Simulation summary

formula	space group	theory	calculated absorption threshold measured from the band-gap energy [eV]	threshold energy for direct absorption of 10 per micrometer [eV]	α at 589 nm (direct transitions only) [per μm]	theoretical maximum power conversion efficiency of a 0.5 μm thick solar cell from direct absorption [%]
Hg3Tl2S4	C2/c, #15	r²SCAN+rVV10 shifted to the HSE06 gap	0.14	2.72	0.00	12.7